DFT results

orthorhombic Ga$_{6}$AlAs$_{7}$ (space group No. 44), $\mathrm{Ge_{As}}$ defect (site 2 of 4), sublattice concentration 1/14; HSE06; calculated largest energy gap near the Fermi level: 0.907 eV; calculated electronic gap between occupied and empty levels: 0.000 eV
Mn3Pd4Zn (space group I4/mmm); optPBE-vdW; density of states within about 0.4 eV of the Fermi energy: 0.402 states/eV per atom; max. atomic spin moment m$_{s}$: 3.877 μ_B
orthorhombic Cs$_{4}$Ba$_{2}$Cl$_{4}$IBr$_{3}$ (space group No. 38); r2SCAN; ΔE$_{f}$: -2.4 eV atom⁻¹
orthorhombic Ga$_{2}$AlN$_{2}$P (space group No. 44), (100) surface plane, 10.2 Å thick film; GAM (remark: doubtful: it includes the strain energy of another functional's geometry); E$_{surf}$: 0.8 J m-2
rhombohedral BaPdZnAl (space group No. 160), (11-20) surface plane, 8.7 Å thick film; r2SCAN; calculated E$_{g}$: 0.0 eV
chalcopyrite CuInTe$_{2}$, $\mathrm{Co_{Cu}}$ defect, sublattice concentration 1/8; r2SCAN (remark: doubtful: the k-mesh, or the interpolation on it, may be too coarse); cell length a: 6.278 Å; lattice parameter c: 12.39 Å
tetragonal Y$_{4}$AsTe$_{3}$ (space group No. 139), (100) surface plane, 12.0 Å thick film; r2SCAN; E$_{surf}$: 0.4 J m-2
orthorhombic Hg$_{3}$STe$_{2}$ (space group No. 36), (010) surface plane, 7.7 Å thick film; r2SCAN; CBM depth below vacuum: 4.3 eV
tetragonal CrPd$_{14}$Ag (space group No. 123); SCAN+rVV10; density of states within about 0.4 eV of the Fermi energy: 1.210 states/eV per atom; spin polarization near the Fermi level: 30.68 %; max. atomic spin moment m$_{s}$: 3.316 μ_B
monoclinic Sc$_{3}$AsTe$_{3}$ (space group No. 11), (010) surface plane, 9.9 Å thick film; r2SCAN; CBM depth below vacuum: 5.0 eV
Fe (space group Fm-3m); PBEsol+DMFT; maximum PM-phase persistent d-shell moment: 0.603 μ_B; maximum equal-time d-shell moment: 1.911 μ_B
triclinic AsNbO$_{4}$ (space group No. 2); r²SCAN+D3(BJ)-ATM; cell volume per atom: 14 Å³ per atom
ZrAu (space group P4/mmm), (101) surface, 9.8 Å film; rSCAN; density of states within about 0.2 eV of the Fermi energy: 1.167 states/eV per atom
cubic Ba$_{2}$SrSeO$_{6}$ (space group No. 225), $\mathrm{Br_{O}}$ defect, sublattice concentration 1/24; LDA (remark: doubtful: it includes the strain energy of another functional's geometry); ΔE$_{sub}$: 4.3 eV
monoclinic Zr$_{3}$S$_{2}$Se$_{3}$Te (space group No. 8), nanosheet, 2-layer; mBEEF; CBM depth below vacuum: 5.3 eV
M'-LuTaO$_{4}$, neutral $\mathrm{V_{Ta}}$ defect, pure-element reservoirs, 24-atom supercell; SevenNet-l3i5 (machine-learned potential); defect formation enthalpy ΔH$_{f}$: 17.4 eV
fluorite-type PtSn2 (space group Fm-3m), Au substituting for Sn, 1 in 16; r2SCAN; cell length a: 6.453 Å; ⟨d$_{NN}$⟩ (dopant site, 4-fold coordination): 2.892 Å; ΔV/V (per-atom volumes): -1.467 %
Mn2AuN (space group R-3m), neutral Mn vacancy, 28-atom cell; PBEsol+DMFT; maximum PM-phase persistent d-shell moment: 4.045 μ_B; maximum equal-time d-shell moment: 4.149 μ_B
monoclinic ScIrO$_{4}$ (space group No. 14); r²SCAN+rVV10; ΔE$_{f}$: -2.1 eV atom⁻¹
rhombohedral Sc$_{2}$MnTiO$_{6}$ (space group No. 146), $\mathrm{Bi_{Ti}}$ defect, sublattice concentration 1/4; PBEsol; calculated largest energy gap near the Fermi level: 0.833 eV; calculated electronic gap between occupied and empty levels: 0.035 eV
BaY2NiO5 (space group Immm), (100) surface, 5.6 Å film; HISS (remark: not the ground state); max. atomic spin moment m$_{s}$: 1.734 μ_B
tetragonal MgMnGe (space group No. 129); PBEsol; net magnetization: 0.6 μB per atom
orthorhombic Ca$_{2}$TiO$_{4}$ (space group No. 70); r2SCAN; cell length a: 6.375 Å; b: 10.24 Å; lattice parameter c: 12.30 Å
orthorhombic Cd4SSeTe2 (space group Pmm2, No. 25), Vac_Te×, 32-atom simulation cell, with respect to the elemental phases; PBEsol; defect formation enthalpy ΔH$_{f}$: 2.2 eV
monoclinic Ba$_{2}$SrWO$_{6}$ (space group No. 12); HSE06; cell length a: 10.42 Å; b: 6.030 Å; lattice parameter c: 6.120 Å; crystallographic density D$_{x}$: 6.763 g/cm^3; ⟨d$_{NN}$⟩: 2.124 Å; ∠(a, c) of the conventional cell: 124.9 degrees
hexagonal Ta$_{5}$MoN$_{6}$ (space group No. 174), neutral $\mathrm{V_{N}}$ defect, 36-atom simulation cell; HSE06; density of states within about 0.4 eV of the Fermi energy: 0.177 states/eV per atom
FeZn (space group P4/mmm), (110) surface, 5.4 Å film; r²SCAN+rVV10; net magnetization: 1.3 μB per atom
KAlS2 (space group C2/c); HSE06; cell length a: 8.018 Å; b: 10.87 Å; lattice parameter c: 5.822 Å; crystallographic density D$_{x}$: 1.962 g/cm^3; ⟨d$_{NN}$⟩: 2.497 Å; ∠(a, c) of the conventional cell: 119.7 degrees
MgCdSSe (space group Pm), As substituting for S (next to 3 Cd and 1 Mg), 1 in 8; r2SCAN; ΔE$_{sub}$: 2.9 eV
monoclinic CaSnP$_{2}$O$_{8}$ (space group No. 12); r²SCAN0; calculated E$_{g}$: 6.7 eV
tetragonal MnSi$_{2}$ (space group No. 139), (001) surface plane, 3.7 Å thick film; HISS; net magnetization: 1.2 μB per atom
wurtzite-stannite Cu$_{2}$ZnSnS$_{4}$, $\mathrm{Bi_{S}}$ defect (site 3 of 3), sublattice concentration 1/16; HSE06; calculated largest energy gap near the Fermi level: 0.773 eV; calculated electronic gap between occupied and empty levels: 0.773 eV; total magnetization of the cell: 1 μ_B; max. atomic spin moment m$_{s}$: 0.237 μ_B